RPBE//rev-vdW-DF2 predicts that H₂O_ads + O_ads → 2 OH_ads on the (101̄5) surface of ruthenium (remark: the barrier may be too low, as DFT didn't follow the whole path) has an energy barrier measured from the isolated adsorbed reactants of 0.71 eV. DFT-HSE06 gives a Si dangling bond (backed by three Si, a centre of the Pb family) near the interface of nitrided SiO₂ on Si(110) (0.8 Å from interface 1 on the Si side) (remark: one site in one model; shallow levels aren't counted) a thermodynamically stable charge state with the Fermi level at the Si valence band maximum of 1 e and a q at EF = E_CBM of Si of -1 e.